DFT results

Calculations on a (101)-oriented surface of tetragonal TiGeO4 (P-421m) with r²SCAN yield a γ_surf of 1.0 J m⁻².
With r²SCAN, we obtain for the (110) surface of Sc2Ni3P4 (Cmce) (no spin) a γ_surf of 0.9 J m⁻².
With r²SCAN, we obtain for a (111)-oriented surface of cubic CsInF3 (Fm-3m) (remark: perhaps lowered by a distortion) a γ_surf of 0.4 J m⁻².
With r²SCAN, we obtain for a (110)-oriented surface of cubic pyrochlore Sc2Ge2O7 (remark: may be polar) a γ_surf of 1.7 J m⁻².
With r²SCAN, we obtain for the (100) surface of Mg17Zn9MoO27 (R3m) a γ_surf of 0.8 J m⁻².
Calculations on a (0001)-oriented surface of hcp Pt (P63/mmc) with r²SCAN yield a γ_surf of 1.1 J m⁻². In the lab, Pt (Fm-3m) shows a mean surface energy of 2.28 J/m² (at the melting point).
With LDA, we obtain for the (103) surface of Sc3HfSi8 (Pmm2) a γ_surf of 1.8 J m⁻².
With r²SCAN, we obtain for a (121)-oriented surface of orthorhombic Sr3Au4Al4 (Immm) a γ_surf of 0.8 J m⁻².
With r2SCAN+rVV10, we obtain for a (2-1-12)-oriented surface of trigonal Ti6ON2 (P-31m) a γ_surf of 2.6 J m⁻².
Calculations on the (001) surface of PbMgSnO3 (Pnma) with r²SCAN yield a γ_surf of 0.4 J m⁻².
Calculations on the (010) surface of Mg3TeSe2 (Cc) with r2SCAN+rVV10 yield a γ_surf of 0.5 J m⁻².
Calculations on a (100)-oriented surface of monoclinic In7GaSi8O28 (C2) with r²SCAN yield a γ_surf of 1.0 J m⁻².
With r²SCAN, we obtain for a (101)-oriented surface of alpha-Pt2Si a γ_surf of 1.4 J m⁻².
With r²SCAN, we obtain for a (331)-oriented surface of cubic Fe2TiAl (Fm-3m) a γ_surf of 2.2 J m⁻².
Calculations on the (213) surface of TaMo2 (I4/mmm) with r2SCAN+rVV10 yield a γ_surf of 3.6 J m⁻².
With r2SCAN+D4, we obtain for a (100)-oriented surface of orthorhombic Tb3NS3 (Pnma) a γ_surf of 0.6 J m⁻².